Calculated properties

LiTlCa2Cl6 [R3] by r2SCAN+rVV10 → formation enthalpy -2.31 eV/atom
Li$_3$Mg$_2$AuO$_6$ [#12] by r2SCAN → formation enthalpy -1.87 eV/atom
RbLiCdS$_2$ [#119] by r2SCAN+rVV10 → formation enthalpy -1.24 eV/atom
Sc$_6$Mg$_2$CN [#225] by r2SCAN → formation enthalpy -0.65 eV/atom
TaRhPdPt [#119] by r2SCAN → formation enthalpy -0.63 eV/atom
Y$_8$AsP$_3$Se$_4$ [#166] by r2SCAN → formation enthalpy -2.03 eV/atom
NiPd3Cu6 [P21/m] by r2SCAN → formation enthalpy -0.06 eV/atom
C16H19BrO2S [P-1] by r2SCAN+rVV10 → formation enthalpy -0.14 eV/atom
Fe$_2$SbAs$_3$ [#6] by r2SCAN → formation enthalpy -0.04 eV/atom
MgMnAu6 [C2/m] by r2SCAN → formation enthalpy -0.31 eV/atom
NpFe [#227] by r2SCAN → formation enthalpy 0.03 eV/atom
NiMn$_2$Te$_4$ [#227] by r2SCAN → formation enthalpy -0.38 eV/atom